Calculated properties

crystal	space group	case	method	result
Mn4FeGe3N8	P-4	-	r²SCAN	magnetic moment per atom 0.25 μB/atom
GaB2	P6/mmm	-	G0W0 from r2SCAN	G0W0 electron lifetime at 2 eV 17.7 fs; G0W0 electron inelastic mean free path at 2 eV 27.7 nm; G0W0 electron inelastic mean free path at 5 eV 5.2 nm; G0W0 quasiparticle lifetime of holes 2 eV below the Fermi level 18.5 fs; inelastic mean free path (IMFP) of 2 eV holes from G₀W₀ 24.6 nm
Co2BeB2	P4/mbm	-	r²SCAN	ΔHf -0.28 eV per atom
CdInGaSnN4	Pc	(110) facet	r2SCAN+rVV10	surface energy per unit area 1.55 J m⁻²